{"formula": "CoCu8", "sg": "I4/mmm, #139", "xc": "DFT (LDA)", "magnetization M [μB/atom]": 0.12}
{"formula": "Rh5Ni", "sg": "P-3m1, #164", "xc": "rVV10", "V/N [A^3/atom]": 14.0}